Computed values

formula; symmetry; theory; remark; energy of mixing from W2B and W2Al in the I4/mcm structure [meV/atom]
W4AlB; I422; LAK; doubtful: it includes the strain energy of another functional's geometry; 100.9